formula & system & theory & remark & barrier to hop into a neighbouring Pd vacancy [eV] \\
\hline
Hf_Pd in a-Pd80Si20 & site average & PBEsol on r2SCAN geometries & not checked against measurements; a learned potential made the glass; sites were chosen for an easy hop of the host's atom & 0.48 \\